r2SCAN+rVV10 predicts that the reaction O-H* + CoCp(CO)2 → O-Co(CO)2* + CpH (CoCp(CO)2 = dicarbonyl(cyclopentadienyl)cobalt) at a full inhibitor layer of bis(dimethylamino)dimethylsilane (bound by SiMe2(NMe2)2 + H* → SiC4H12N* + C2H7N; 0.7 per nm²) on SiOCH, modeled as methylated amorphous SiO2 with 2.8 Si-CH3 and 1.4 OH per nm² (1.45 nm² of surface per supercell) (remark: one patch of a glass that a learned potential made; the slab may have a lower form) has a reacting H-C distance at the transition state of 1.36 Å, a reacting Co-O distance at the transition state of 1.90 Å, a reacting O-H distance at the transition state of 1.27 Å, a reacting Co-C distance at the transition state (shortest of 5) of 2.24 Å and a reacting Co-C distance at the transition state (longest of 5) of 3.52 Å.